Simulation summary

According to r2SCAN, the (0 1 0) surface plane of lanthanum nickel dicarbide (LaNiC2) (Amm2, orthorhombic) (6.9 Å film) has a vacuum work function of 3.4 eV.

At the revPBE level, the (0001) surface of TiW4 (R-3m) (13.8 Å film) shows a vacuum work function of 3.5 eV.

According to LDA, a sheet of HfSnS2Se2 (P2/m) (3 layers) has a vacuum work function of 6.1 eV.

According to PBEsol, a thin (010)-oriented layer of TiRuO4 (about 13 Å thick ({110} on the underlying tetragonal axes), with S for the outermost O) has a vacuum work function of 5.2 eV.